compound, space group, method, result
NbTa2Mo, Fm-3m, rev-vdW-DF2, electronic density of states near the Fermi level (within about 0.2 eV) 1.109 states/eV per atom; average v_F 5.876 10⁵ m/s; Voigt–Reuss–Hill shear modulus 52.76 GPa; isotropic Young's modulus in the Voigt–Reuss–Hill (VRH) scheme 146.3 GPa; second-order elastic constant C11 309.7 GPa; second-order elastic constant C12 167.4 GPa
CrMn2Ga, Fm-3m, PET-OMat-S (machine-learned potential), longitudinal sound velocity v_l (polycrystalline) 5.692 km/s; transverse wave speed c_T in a polycrystalline solid 3.138 km/s; Θ_D (elastic) 456.2 K